Compound  Case  Theory  Remark  Isotope shift of the harmonic wavenumber (¹⁸O in place of ¹⁶O at the defect's O) [cm-1]
2H-tungsten(IV) selenide  V(W)–O(Se) complex, 2H polytype, at the measured lattice, charge 0, Cs symmetry, local vibrational mode: the highest of 4  r²SCAN  the ground state's spin is unsure  -32.1